## TiCu2Sn in P4/mmm
r2SCAN+rVV10 results
mean density of states in a window of roughly ±0.2 eV centred on EF: 0.678 states/eV per atom
average vF: 3.511 10⁵ m/s